Simulation summary

Calculations on orthorhombic Sr2InCrO5 in Ima2 with PBE+U yield a net magnetic moment μ of 0.00 Bohr magnetons per atom. Calculations on trigonal ReVS4 in P-3m1 with LDA yield a net magnetic moment μ of 0.00 Bohr magnetons per atom. With SCAN, we obtain for cubic AgCuCoSn in F-43m (external pressure of 10 GPa) (remark: doubtful) a net magnetic moment μ of 0.40 Bohr magnetons per atom. Calculations on La3TiAl2O9 in P4/mmm (+2% uniaxial strain along [110], other dimensions held) with GGA-PBE yield a net magnetic moment μ of 0.05 Bohr magnetons per atom. Calculations on Cr3MnSi4 in R3 with GGA-PBE (remark: doubtful) yield a net magnetic moment μ of 0.35 Bohr magnetons per atom. Calculations on FeCoPd in P3m1 (+1% uniaxial strain along [0001]) with GGA-PBEsol yield a net magnetic moment μ of 1.56 Bohr magnetons per atom. With GGA-PBEsol, we obtain for hexagonal NdNiPdAl3 in P6_3/mmc (under biaxial strain of -1.5% in the (0001) plane) a net magnetic moment μ of 0.56 Bohr magnetons per atom. With LDA, we obtain for trigonal BaMn2SbBi in P3m1 (cell parameters taken from CaMn2SbBi) a net magnetic moment μ of 0.00 Bohr magnetons per atom.